With r2SCAN, we obtain for As on the Si sublattice at the Σ5 (310)[001] symmetric tilt GB of NiSi$_{2}$ with the fluorite structure (substitutional at the most compressed Si site, one solute per 0.92 nm²) (remark: not checked against measurements) a segregation energy from a substitutional site in bulk NiSi2 (negative if bound) of 0.24 eV.